First-principles data

According to HISS, an O vacancy near the interface of SiO2 on Si0.75Ge0.25(110) strained to Si (3.4 Å into the amorphous SiO2 from interface 2, at a site bonded to 2 Si) (remark: one site in one model; one charge is only metastable; its rebonding leaves an atom further out short of a bond; the same calculation in HSE06 missed its lab check) has a Fermi level position above the Si₀.₇₅Ge₀.₂₅ VBM where the stable charge state changes between +2 and 0 of -0.26 eV.